crystal	space group	theory	result	expt.
MnTa₂B₂	P4/mbm	r2SCAN meta-GGA	volume per atom 11.2 Å³ per atom	-
Ga₂Ru₂Ca₂C	C2/m	r2SCAN meta-GGA	Ca-3d N(E_F) per eV per Ca atom 0.40; Ru-4d N(E_F) per eV per Ru atom 0.81; Ga-4s N(E_F) per eV per Ga atom 0.067; Ga-4p N(E_F) per eV per Ga atom 0.49; C-2p N(E_F) per eV per C atom 0.20	-
Ga₂ZnSr	Pnma	r2SCAN meta-GGA	mean net atomic charge of Sr from Bader analysis 1.36 e; mean net atomic charge of Zn from Bader analysis -0.21 e; mean net atomic charge of Ga from Bader analysis -0.58 e	-
WCrCoO₆	P4₂nm	r2SCAN+U shifted to the HSE06 gap	n(E ⊥ c) at 589 nm 2.62; refractive index n in the crystallographic c direction at λ = 589 nm 2.77	-
HfZr2NiRh2In3	Amm2	r2SCAN meta-GGA	mean net atomic charge of Hf from Bader analysis 1.60 e; mean net atomic charge of Zr from Bader analysis 1.56 e; mean net atomic charge of Ni from Bader analysis -0.87 e; mean net atomic charge of Rh from Bader analysis -1.67 e; mean net atomic charge of In from Bader analysis -0.17 e	-
Zn2PtO4	P4322	r2SCAN meta-GGA	electron effective mass for density of states calculations 2.6 m_e; N_C (300 K) 1.1e+20 cm⁻³; E_CB2 − E_CB1 0.00 eV; effective mass of a hole (m*_h) 5.3 m_e; hole DOS effective mass 6.9 m_e; valence band effective density of states N_v at 300 K 4.5e+20 cm⁻³	-
Tb₃Si₂S₈I	C2/c	r2SCAN meta-GGA	elastic shear modulus 24.8 GPa; modulus of elasticity in tension 65.2 GPa; Poisson's ratio ν 0.32; mass per unit volume 4.80 g/cm3; hydrostatic bulk modulus 58.5 GPa; universal anisotropy index A^U 0.95	density = 4.858 g/cm³ (single crystal, calculated from X-ray cell)
Ga₇AuCa₂	P4mm	r2SCAN meta-GGA	interband ε_2 at 0.5 eV 40; interband ε_2 at 0.75 eV 29; interband ε_2 at 1 eV 20; interband ε_2 at 1.25 eV 19; interband ε_2 at 1.5 eV 26; interband ε_2 at 2 eV 29	-
TlNaPo	P4/nmm	r2SCAN+rVV10	average QTAIM atomic volume of Na 10.2 Å^3; average QTAIM atomic volume of Tl 36.4 Å^3; average QTAIM atomic volume of Po 53.5 Å^3	-
Cu₈Mg₃Ge	R3m	r2SCAN meta-GGA	volume per atom 13.8 Å³ per atom	-
IrRh₅Zr₂	Pbam	r2SCAN meta-GGA	volume per atom 15.2 Å³ per atom	-
ZnCN₃H₆I₃	P1	r2SCAN+rVV10	m_h* (∥ a) 0.41 m_e; effective mass of holes in a direction inclined at 17° to [01−1] 14 m_e; effective mass of holes in a direction inclined at 18° to [011] 45 m_e	-
Ga₂ZnPdSr	I-4m2	r2SCAN meta-GGA	number of electrons in occupied 4d states per Pd atom 9.4; mean energy of the filled palladium 4d states measured from the Fermi level -3.19 eV; number of electrons in occupied 3d states per Zn atom 9.9; mean energy of the filled zinc 3d states measured from the Fermi level -7.50 eV; number of electrons in occupied 4s states per Ga atom 1.4; mean energy of the filled gallium 4s states measured from the Fermi level -6.45 eV	-
CuNa₂Rb₃F₉	P-3m1	r2SCAN meta-GGA	plasma frequency ω_p 0.68 eV; root mean square (RMS) electron velocity on the Fermi surface 0.56 ×10⁵ m/s; electrical resistivity times electron MFP 77.4 ×10⁻¹⁶ Ω m²; ω_p,min 0.08 eV; highest plasma frequency ω_p in any direction 0.83 eV; resistivity × MFP along the best axis 52.7 ×10⁻¹⁶ Ω m²	-
CaTa6Sn6	P6/mmm	r2SCAN meta-GGA	ρλ figure of merit along the worst transport axis 52.9 ×10⁻¹⁶ Ω m²	-
Zn₃Mo	Pm-3m	r2SCAN meta-GGA	bulk elastic modulus 154 GPa	-